Simulation summary

According to PBE0-D3(BJ)//ωB97X-D3(BJ), gaseous Ru(OMe)2 (name: dimethoxoruthenium) (remark: not checked against measurements; a ground state's spin is unsure) has an adiabatic IP of 7.76 eV.

At the HISS level, O-vacancy defect in a-In-Ga-Zn-O of metal composition In:Ga:Zn = 4:2:3 (atomic) (168-atom cell, configuration 2, Fermi energy at the conduction band edge, ½O2 reference) (remark: a learned potential made the glass; not checked against measurements) shows an E_f + Em (lowest formation energy, long-range migration barrier), q = +2 of 4.18 eV.

According to HSE06 on r²SCAN geometries, an In atom (with a share of the trapped electrons; neighbours O at 2.05, 2.14, 2.15 and 2.37 Å; nearest metal In at 2.82 Å; 5.1 Å from the defect) at interstitial H (charge -1; as a hydroxyl; nearest metals Zn at 2.3 Å, In at 2.4 Å, In at 2.7 Å, In at 2.8 Å and In at 3.0 Å) in amorphous In-Ga-Zn oxide (In:Ga:Zn = 3:1:2) (remark: such values missed their lab check, which had only other elements; a learned potential made the glass; metals trap two of the electrons, and in HSE06 such forms are almost never as stable as charge +1; includes a lasting rearrangement of the glass) has a ¹¹⁵In quadrupole coupling C_Q (eQV_zz/h) of -366 MHz and a quadrupole asymmetry parameter η of 0.22.

According to a collision-limit estimate on ωB97M-V//PBE0-D3(BJ), the gas-phase reaction Cu(hfac)(C2H4) → Cu(hfac) + C2H4 (hfac: hexafluoroacetylacetonato) (remark: not checked against measurements) has an upper-bound log10 k(p→∞) at 200 °C, with k in s⁻¹ of 1.6, an upper-bound log10 k(p→∞) at 300 °C, with k in s⁻¹ of 4.5 and an upper-bound log10 k(p→∞) at 400 °C, with k in s⁻¹ of 6.6.